Within learned potential, on a structure that it relaxed and DFT didn't, the (11-20) NiPtSn2 surface in P-6m2 is found to have a CH3 adsorption energy E_ads by machine-learned force field (MLFF-optimised geometry, not re-optimised with DFT) of 0.47 eV.